First-principles data

gas-phase abstraction from Zn(CH₃)₂ by atomic chlorine to form Zn(CH₂)(CH₃) and HCl was studied in ωB97M-V//ωB97X-D3(BJ) (remark: this method missed its lab check on activation energies; the saddle lies below the separated products), where its enthalpy of activation at 298 K (doublet pathway, from separated reactants) equals -20.8 kJ mol⁻¹.

Within rev-vdW-DF2//r2SCAN+rVV10, the ligand transfer F* + ZrCl4 → Cl* + ZrFCl3, which hands Cl to a top Zn atom (originally bonded to 4 F and 1 O) on (101̄0) surface of fluorinated wurtzite-type ZnO, 11.9 F atoms/nm² (lateral cell area of 1.34 nm²) (remark: r2SCAN+rVV10 missed its lab check on barriers; a higher saddle may lie on the way; the surface is metastable, as it has a lower form) is found to have a TS energy relative to separated reactants of -1.39 eV and a reverse activation energy from the adsorbed products of 0.48 eV.

Within harmonic transition-state theory on RPBE//rev-vdW-DF2, I atom transfer from adsorbed AlI₂ to the Al-terminated Ni₂Al₃(101̄1) surface, leaving AlI* is found to have a log10 of the forward rate constant in s⁻¹ at 200 °C of 10.7, a log10 of the forward rate constant in s⁻¹ at 300 °C of 10.9, a log10 of the forward rate constant in s⁻¹ at 400 °C of 11.1 and a lg(k_rev/s⁻¹) at 300 °C, site-normalised, unit coverages of 4.7.

The reaction Hf(Me2amd)2* + F* + H(Me2amd)(g) → Hf(Me2amd)3* + HF(g) (Me2amd = N,N'-dimethylacetamidinate) at the added Hf atom (originally bonded to 6 F) on HfF₄(100) with one added HfF₄ unit (lateral cell area of 1.52 nm²) was studied in HSE06-D3(BJ)//r2SCAN+rVV10 (remark: not checked against measurements; a state may be metastable), where its reaction energy of the ligand uptake step equals 0.21 eV.

Within r2SCAN, C on O's site next to Lu on Hf's site in monoclinic HfO2 in P21/c (in its lowest form at each charge) (remark: not checked against measurements) is found to have a ΔV_rel (q = +2, EF = EV) of 1.5 Å^3 and a trace of the relaxation volume tensor for q = +2, EF at the CBM of 3.3 Å^3.

C replacing O, plus added F, near the interface of an amorphous HfO₂ layer on amorphous InGaZnO₄ (0.9 Å from interface 1 on the amorphous InGaZnO₄ side) was studied in HSE06 (remark: one site in one model; includes a wider rearrangement of the stack; its depth differs with its charge; an unsure charge correction; not checked against measurements), where its binding energy of F relative to a free F atom (positive if bound), Fermi level at the VBM of amorphous InGaZnO₄ equals 3.34 eV and its detachment energy of fluorine as a free atom when the Fermi level lies at midgap of amorphous InGaZnO₄ equals 4.66 eV.

Within PBE0-D3(BJ)/SMD//B3LYP-D4 with 12 explicit outer waters, [Hf(C₂H₄NO₂)(OH)₅]2- + C₂H₅NO₂ = [Hf(C₂H₄NO₂)₂(OH)₄]2- + H₂O (aqueous) (ligand, in any protonation state: glycinate) (remark: not checked against measurements, and ωB97M-V/SMD's mean absolute error on binding constants is 2.5 log units) is found to have a log_10 K (25 °C) of -1.1.

the short-circuited Pt/PbTiO₃/Pt heterostructure (tetragonal P4mm film, all layers (001)-oriented) (17-cation-plane film, TiO₂-ended, fcc Pt epitaxially strained to the film, abrupt interfaces, one polar domain, outermost cation layer at the top interface 100 % Al, positive bound charge at the top interface, planes numbered from the negatively charged bottom interface) was studied in r2SCAN+rVV10 (remark: not checked against measurements), where its out-of-plane polar cation–anion displacement δz in cation plane 7 equals 0.29 angstrom, its out-of-plane polar cation–anion displacement δz in cation plane 8 equals 0.38 angstrom, its out-of-plane polar cation–anion displacement δz in cation plane 9 equals 0.29 angstrom, its out-of-plane polar cation–anion displacement δz in cation plane 10 equals 0.38 angstrom, its out-of-plane polar cation–anion displacement δz in cation plane 11 equals 0.29 angstrom and its out-of-plane polar cation–anion displacement δz in cation plane 12 equals 0.38 angstrom.

Within r2SCAN+rVV10, HBr-adsorbed GaAs(110) (surface density 6.7 HBr nm⁻², no preadsorbed species) (lateral cell area of 1.35 nm²) (remark: a rebuilt layer, which a real surface needn't reach; from a provisional projection) is found to have a bond-averaged H-As ICOHP for added H atoms with As coordination number 1 of -6.17 eV and an average H–As ICOBI of added H atoms coordinated to 1 As of 0.94.

the reaction Al(iPr-amd)Cl2* → Al(iPr-amd)Cl* + Cl* on Al-terminated NiAl(100) (iPr-amd: N,N'-diisopropylacetamidinate) was studied in harmonic transition-state theory on r2SCAN+rVV10//rev-vdW-DF2 (remark: the same calculation in rev-vdW-DF2 missed its lab check on barriers), where its log10 of the forward rate constant in s⁻¹ at 200 °C equals 8.6, its log10 of the forward rate constant in s⁻¹ at 300 °C equals 9.4, its log10 of the forward rate constant in s⁻¹ at 400 °C equals 10.0, its lg(k_rev/s⁻¹) at 300 °C, site-normalised, unit coverages equals 5.5 and its log10 of the reactive sticking coefficient at 300 °C equals 0.0.

Within PBEsol on r2SCAN geometries, an Ta atom inserted into amorphous Ni₅₀Zr₅₀ (largest interstitial voids as initial sites, relaxed, arithmetic mean over sites) (remark: not checked against measurements; a learned potential made the glass) is found to have an E_sol (ref. bulk Ta) of 0.62 eV and a saddle-point solution energy of the lowest-barrier hop vs. bulk Ta of 1.93 eV.

SiMe3Cl adsorbed on diamond(111), with one H on each top C atom (coverage 1.14 per nm², intact) was studied in RPBE-D3//r2SCAN+rVV10 (remark: not checked against measurements), where its adsorbate binding energy Eb (more negative = stronger binding) equals -0.34 eV.

Within DD-PBE0 on HSE06 geometries, a nearest-neighbor Ca_Ga–Zr_Ga pair in β-gallium oxide in C2/m (charge +1, spin 1/2, on the Ga site with 6 O at a mean 2.00 Å and the Ga site with 6 O at a mean 2.00 Å, about C1 symmetry, nucleus: Ga with 6 O at 1.94 to 2.08 Å, 4.35 Å from the atom with the most spin) (remark: the isotropic part lacks core polarization) is found to have a Fermi contact term for ⁶⁹Ga of -8.52 MHz and a dipolar hyperfine coupling T(⁶⁹Ga) (A∥ = A_iso + 2T) of 0.75 MHz.

Fe_Pb in tetragonal lead titanate in P4mm (each chemical potential set to the energy per atom of the pure element) was studied in HSE06 (remark: a hybrid suits this metal reservoir poorly; not checked against measurements), where its defect formation energy ΔHD,q (q = +1, EF = EV) equals -1.65 eV and its defect formation energy ΔHD,q (q = -2, EF = EV) equals 5.50 eV.

Within r2SCAN+rVV10 on rescaled rev-vdW-DF2 geometries, Sn in place of one Mo atom 4.6 Å below the Si-terminated hexagonal MoSi2(10-11) surface (remark: the same calculation in rev-vdW-DF2 missed its lab check on pure metals) is found to have a formation energy of substitutional Sn on the Mo site (relative to bulk solid α-Sn and Mo) of 5.60 eV.

SiHOC(CF₃)(CHC(CF₃)(O))(ads) on Rh(100) was studied in RPBE//rev-vdW-DF2 (remark: the same calculation in rev-vdW-DF2 missed its lab check; some starts fell apart, so it may be short-lived), where its E_form relative to H₂O, CH₄, SiH₄, HF and H₂ gases equals 9.75 eV.

Within r2SCAN, B migration by the interstitial mechanism in Nb4N3 in I4/mmm (on the way B takes a site of N and pushes that atom out, at the highest saddle for diffusion within the (001) plane, B next to 6 Nb, host N displaced off the lattice sites) is found to have a closest B-Nb contact of 2.01 angstrom, a separation between B and the nearest non-vacant Nb site of the ideal lattice of 1.48 angstrom, a separation between the boron atom and the closest vacant nitrogen lattice site of 1.5 angstrom and a B hop length of 3.06 angstrom.

OH* → H* + O* on Al-terminated D0₂₃-ZrAl₃(110) was studied in RPBE//rev-vdW-DF2 (remark: not checked against measurements), where its energy change of the surface reaction, each species adsorbed on its own equals -0.28 eV.

The etch step (*Si)2(*SiH)Si• + Cl2(g) → (*Si)2(*SiH)SiCl + Cl(g) (the dangling bond taking Cl from Cl2) on Si(100)-(2×1), with one H on each dimer atom (1.18 nm² cell) was studied in r2SCAN+rVV10 (remark: this method missed its lab check on barriers; semilocal DFT tends to lower or remove radicals' barriers), where its activation energy Ea with respect to the adsorbed reactant state equals 0.11 eV.

Within PBE0-D3(BJ)//ωB97X-D3(BJ), the product complex of the gas-phase ligand exchange Rh(C2H4)2(acac) + SiH3N(CH3)2 → Rh(N(CH3)2)(C2H4)2 + SiH3OC(CH3)(CHC(CH3)(O)) (singlet; acac: acetylacetonate) (remark: not checked against measurements) is found to have a 298 K enthalpy referenced to the isolated reactants of -16.5 kJ mol⁻¹.

HBr adsorbed on the β-Si₃N₄(0001) surface bearing 6.0 Cl and 6.0 NH groups per nm² (molecular adsorption, coverage 0.67 nm⁻²) was studied in r2SCAN+rVV10 (remark: not checked against measurements), where its adsorbate binding energy Eb (more negative = stronger binding) equals -0.16 eV.

Within LAK on r2SCAN geometries, an O atom (bonded to 1 In, 1 Ga and 2 Zn; 3.43 Å from the defect) at interstitial H (charge -1; as a hydroxyl; nearest metals Ga at 2.5 Å, Ga at 2.5 Å, Ga at 2.8 Å, In at 2.8 Å and In at 3.0 Å) in non-crystalline In–Ga–Zn oxide with [In]:[Ga]:[Zn] = 1:2:1 (remark: such values missed their lab check; a learned potential made the glass; it may ionize in a larger cell; metals trap two of the electrons, and in HSE06 such forms are almost never as stable as charge +1; includes a lasting rearrangement of the glass; the sign means little, as η is near 1) is found to have a C_Q(¹⁷O) of -3.49 MHz.

an SnS-type monolayer of SnGeS2 (Ge and S above, Sn and S below) (relaxed from a polar start) was studied in r2SCAN+rVV10 (remark: not checked against measurements), where its absolute Γ-point VBM position (referenced to the vacuum above) equals -5.388 eV and its CB edge position (Y point) vs. top vacuum level equals -3.702 eV.

An O atom (bonded to 4 Zn; 3.39 Å from the defect) at an O vacancy holding one H (charge +1; as H on metal; the missing O was bonded to 4 Zn; nearest metals Zn at 1.9 Å, Zn at 1.9 Å, Zn at 2.1 Å, Zn at 2.6 Å and Zn at 3.2 Å) in a-In-Zn-O (cation ratio In:Zn = 1:5) was studied in LAK on r2SCAN geometries (remark: such values missed their lab check; a learned potential made the glass), where its C_Q(¹⁷O) equals -2.31 MHz.

Within HSE06 on r2SCAN geometries, a Zn atom (bonded to 3 O; to 4 O without the defect; 1.79 Å from the defect) at an O vacancy holding one H (charge -1; as H on metal; the missing O was bonded to 4 Zn; nearest metals Zn at 1.8 Å, Zn at 1.8 Å, Zn at 2.0 Å, Zn at 2.2 Å and Ga at 3.1 Å) in amorphous Ga-Zn oxide (Ga:Zn = 1:2) (remark: such values missed their lab check; a learned potential made the glass; it may ionize in a larger cell; metals trap two of the electrons, and in HSE06 such forms are almost never as stable as charge +1) is found to have a ⁶⁷Zn NMR quadrupolar coupling parameter C_Q of -22.3 MHz.

an extra Re atom in amorphous Ta39Al14N47 (relaxed from the largest voids, mean over sites) was studied in RPBE on r2SCAN geometries (remark: not checked against measurements; a learned potential made the glass), where its E_sol (ref. bulk Re) equals 2.30 eV.

Within HSE06 on r2SCAN+rVV10 geometries, ZrSSe/HfSe₂ heterobilayer (top/bottom) in AbC/AcB stacking, upper layer S-Zr-Se bottom to top (atomic planes listed from the bottom, A/B/C for anions, layers strained to share one in-plane unit cell) (remark: not checked against measurements) is found to have an absolute Γ-point VBM position (referenced to the vacuum above) of -6.126 eV, a VBM weight on layer 1 from the bottom of 99 %, a VBM weight on layer 2 from the bottom of 1 %, an energy of the conduction band bottom at M with the top-side vacuum level set to zero of -5.025 eV, a projected weight of the lowest-energy conduction band state on layer 1 from the bottom of 8 % and a projected weight of the lowest-energy conduction band state on layer 2 from the bottom of 92 %.

An isolated [100] wire in vacuum, 0.82 nm in diameter, of platinum dialuminide in Fm3̄m (18 atoms/cell, cell formula Al₁₂Pt₆, 300 K, I ∥ wire axis) was studied in PBEsol + non-self-consistent spin-orbit coupling on rescaled r2SCAN geometries (remark: not checked against measurements), where its ballistic conductance equals 2.55 G₀, its ballistic Landauer conductance per cross-sectional area G/A equals 0.378 ×10¹⁵ S/m², its ballistic conductance per unit area relative to bulk equals 0.435 and its conductivity normalised by its bulk value at the same constant τ equals 0.277.

One impact of a neutral 25 eV Ar atom on initially bare W(110), after adding 7.1 Cl per nm² (incident along the normal, aimed at a point 0.1 Å from the highest atom, which is Cl, on a line that passes 0.08 Å from Cl 1.9 Å above the top and 1.30 Å from W 0.1 Å below the top, slab at 0 K, depths below the host's highest atom, negative above it) was studied in r2SCAN molecular dynamics (remark: one trajectory, not a mean), where its E_kin of the slab at 78.7 fs equals 14.39 eV, its E_kin of the slab at 104.5 fs equals 9.29 eV, its E_kin of the slab at 125.9 fs equals 8.14 eV, its E_kin of the slab at 148.3 fs equals 7.15 eV, its E_kin of the slab at 170.6 fs equals 7.57 eV and its E_kin of the slab at 192.9 fs equals 9.34 eV.

HBr-covered rutile GeO₂(110) (0.9 HBr/nm², initially bare) (lateral cell area of 1.07 nm²) was studied in r2SCAN+rVV10 (remark: sensitive to the slab's thickness), where its vacuum potential energy step change from the unmodified surface, relative to the deep-slab potential equals -0.13 eV.

Within r2SCAN+rVV10, the reaction N2H4 → NH2* + NH2* (dissociative adsorption) on bare Pt(111) (1.07 nm² cell) (remark: this method missed its lab check on barriers; a structure isn't fully relaxed) is found to have a reverse activation energy of 0.32 eV.

the gas-phase formation of Mo(SiCl₃)Br₃ and HBr from MoBr₄ and SiHCl₃ by silylation was studied in transition-state theory with Eckart tunneling on ωB97M-V//ωB97X-D3(BJ) (ωB97X-V for some structures) (remark: not checked against measurements), where its log10 k at 100 °C (high-pressure limit, k in cm³ molecule⁻¹ s⁻¹) equals -35.5, its log10 k at 200 °C (high-pressure limit, k in cm³ molecule⁻¹ s⁻¹) equals -31.0, its log10 k at 300 °C (high-pressure limit, k in cm³ molecule⁻¹ s⁻¹) equals -28.1 and its log10 k at 400 °C (high-pressure limit, k in cm³ molecule⁻¹ s⁻¹) equals -26.0.